DFT results

compound	symmetry	theory	remark	result
Ba₃(O₂)₇	C2/m	r2SCAN+rVV10	-	largest site-resolved magnetic moment 0.57 μB; spontaneous magnetization 0.00 T; energy by which FM order is favored over the best competing order -9 meV per magnetic atom
Bi2Mg5NiO9	Aem2	r2SCAN+U	-	largest site-resolved magnetic moment 1.65 μB; spontaneous magnetization 0.00 T; energy by which FM order is favored over the best competing order -78 meV per magnetic atom
W7N8	Ama2	r²SCAN	-	largest site-resolved magnetic moment 0.45 μB; spontaneous magnetization 0.00 T; magnitude of the spin polarization at the Fermi level 0.00 %; energy by which FM order is favored over the best competing order -99 meV per magnetic atom
MnTiF8	C2/m	r2SCAN+rVV10	-	largest site-resolved magnetic moment 2.30 μB; spontaneous magnetization 0.00 T; energy by which FM order is favored over the best competing order -2 meV per magnetic atom
MnRuOsSn	F4̄3m	r²SCAN	-	largest site-resolved magnetic moment 3.54 μB; spontaneous magnetization 0.00 T; magnitude of the spin polarization at the Fermi level 0.00 %; energy by which FM order is favored over the best competing order -87 meV per magnetic atom
Ca2Mn2N3	C2/m	r²SCAN	-	largest site-resolved magnetic moment 2.84 μB; spontaneous magnetization 0.00 T; magnitude of the spin polarization at the Fermi level 0.00 %; energy by which FM order is favored over the best competing order -410 meV per magnetic atom
ScHfFeCoSi₂	Pmn2₁	r²SCAN	-	largest site-resolved magnetic moment 1.42 μB; spontaneous magnetization 0.00 T; magnitude of the spin polarization at the Fermi level 0.00 %; energy by which FM order is favored over the best competing order -51 meV per magnetic atom
GeMoO₄	I4₁md	r²SCAN	-	largest site-resolved magnetic moment 1.09 μB; spontaneous magnetization 0.37 T; magnitude of the spin polarization at the Fermi level 100 %; energy by which FM order is favored over the best competing order 9 meV per magnetic atom
La₂Lu₃YMoSb₂	Amm2	r²SCAN	the magnetic order is undecided	largest site-resolved magnetic moment 0.19 μB; spontaneous magnetization 0.00 T; magnitude of the spin polarization at the Fermi level 0.00 %; energy by which FM order is favored over the best competing order -2 meV per magnetic atom
Mn3(AsO4)2	P21/c	HSE	the magnetic order is undecided	largest site-resolved magnetic moment 4.27 μB; spontaneous magnetization 0.34 T; energy by which FM order is favored over the best competing order -12 meV per magnetic atom
AlMoO₅	C2/c	r2SCAN+U	-	largest site-resolved magnetic moment 0.73 μB; spontaneous magnetization 0.00 T; energy by which FM order is favored over the best competing order -2 meV per magnetic atom
LiSr₆La₂V₃O₁₆	C2/m	r2SCAN+U	the magnetic order is undecided	largest site-resolved magnetic moment 0.74 μB; spontaneous magnetization 0.06 T; energy by which FM order is favored over the best competing order 0.0 meV per magnetic atom